Simulation summary

Within r²SCAN, MgCr₂Pt₈Cu (space group P4/mmm) is found to have a volumetric mass density of 16.53 g cm⁻³, an E_compound − E_competing phases of 37 meV/atom, an energy of cohesion of 5.24 eV per atom and a density of states at the Fermi energy of 0.90 per eV per atom. Within r²SCAN, Na₃C₂As (space group P3m1) is found to have a volumetric mass density of 2.49 g cm⁻³, an E_compound − E_competing phases of 64 meV/atom, an energy of cohesion of 3.86 eV per atom and a density of states at the Fermi energy of 0.20 per eV per atom. Ti₇N₈ (space group P3̄m1) was studied in r²SCAN, where its volumetric mass density equals 5.17 g cm⁻³, its energy of cohesion equals 6.42 eV per atom and its density of states at the Fermi energy equals 0.37 per eV per atom. Within r²SCAN, Fe₃Rh₂Al (space group Cmmm) is found to have a volumetric mass density of 8.60 g cm⁻³, an energy of cohesion of 5.13 eV per atom and a density of states at the Fermi energy of 0.343 per eV per atom. Within r²SCAN, W₂AlB₂ (space group Cmmm) is found to have a volumetric mass density of 12.48 g cm⁻³, an E_compound − E_competing phases of 50 meV/atom, an energy of cohesion of 6.68 eV per atom and a density of states at the Fermi energy of 0.31 per eV per atom. Within r2SCAN+rVV10, CaMg₃ZnO₅ (space group R3m) is found to have a volumetric mass density of 4.23 g cm⁻³, an E_compound − E_competing phases of 73 meV/atom and an energy of cohesion of 5.09 eV per atom. Within r²SCAN, BaNiSnSe2S2 (space group P4/nbm) is found to have a volumetric mass density of 4.42 g cm⁻³, an E_compound − E_competing phases of 57 meV/atom and an energy of cohesion of 3.99 eV per atom. Within r²SCAN, CrNb₂O₃ (space group P4/mmm) is found to have a volumetric mass density of 6.74 g cm⁻³, an E_compound − E_competing phases of 107 meV/atom, an energy of cohesion of 6.19 eV per atom and a density of states at the Fermi energy of 0.27 per eV per atom. Within r²SCAN, Cs₂Pt₄Ge₃Si (space group Pnma) is found to have a volumetric mass density of 8.25 g cm⁻³, an E_compound − E_competing phases of 17 meV/atom, an energy of cohesion of 4.57 eV per atom and a density of states at the Fermi energy of 0.21 per eV per atom. ZrRe15O32 (space group C2) was studied in r²SCAN, where its volumetric mass density equals 11.13 g cm⁻³, its E_compound − E_competing phases equals 56 meV/atom and its energy of cohesion equals 6.02 eV per atom. Within r²SCAN, CsAl₃Si₂F₁₈ (space group P3m1) is found to have a volumetric mass density of 3.06 g cm⁻³, an E_compound − E_competing phases of 62 meV/atom and an energy of cohesion of 5.10 eV per atom. Ba₃Ti₂O₇ (space group I4/mmm) was studied in r2SCAN+U+rVV10, where its volumetric mass density equals 6.07 g cm⁻³ and its E_compound − E_competing phases equals -2 meV/atom.